First-principles data

Calculations on the Ta-Au compound Ta8Au (I4/mmm) (spin polarisation off) with r2SCAN yield a D_calc of 16.99 g cm⁻³, an E_coh of 7.46 eV atom⁻¹ and a D(EF) of 0.688 per eV per atom.